Computed values

formula, symmetry, system, theory, remark, computed band gap [eV], measured
La2ScGaO6, R-3, -, HSE06, -, 6.3, -
UNbO4(OH)2, P21/c, -, HSE06, -, 3.3, -
NaLuSe2, R-3m, -, HSEsol, -, 2.6, -
(C3H3N3)2(I2), P-1, -, HSE06, -, 3.4, -
Sr2LuNbO6 double perovskite, -, -, HSE06, -, 5.0, -
K2Na3Cd5O5F5, P4mm, -, DD-r2SCANH with spin-orbit coupling, -, 2.7, -
3R-Lu2CCl2, -, start: HSE06, GW (G₀W₀@HSE06), -, 2.2, -
SbAsP2Se6, P1, -, HSE06, -, 1.1, -
Li3ZnAlS4, P21, -, DD-r2SCANH with spin-orbit coupling, -, 5.7, -
defect chalcopyrite cadmium indium selenide, -, -, HSE06, -, 1.9, "band gap = 1.3 eV (β, indirect, absorption edge)"
Ho5Tl3, P63/mcm, -, PBEsol, 4f levels left out, 0.0, -
BaPbHgF6, P-6, -, HSE06, -, 4.5, -
Li5SbS, I41md, -, r2SCAN+rVV10, -, 2.1, -
Ca2Zn2P2Te, R-3m, -, HSE06, -, 1.4, -
potassium tetraselenoantimonate, R3c, -, r²SCAN, -, 1.8, -
Li3AuSe2, P42/mcm, -, r²SCAN, -, 2.5, -
Cs2HgSn, Cmcm, -, HSE06, -, 0.5, -
Ag2BaPbSe4, I222, -, HSE06, -, 0.2, -
K7As3, Amm2, -, HSE06, -, 0.7, -
Sr2CoGaO5, Pnma, -, r2SCAN+U, -, 1.4, -
NaNbF6, Fm-3m, -, HSE06, -, 7.8, -
CsGaO2, Fd-3m, -, HSE06, -, 4.8, -
Rb2Te2, P2/m, -, HSE06, -, 1.3, -
RbScTiO4, I-4, -, r²SCAN, -, 4.8, -